DFT results

At the r²SCAN level, KLi2As (Pmmn) (at 300 K) shows a phonon frequency below which 50% of the heat is carried of 54 cm^-1 and a phonon frequency below which 90% of the heat is carried of 127 cm^-1. At the r2SCAN+rVV10 level, Bi3GaS6 (Cmc21) (at 300 K) shows a phonon frequency below which 50% of the heat is carried of 28 cm^-1 and a phonon frequency below which 90% of the heat is carried of 149 cm^-1.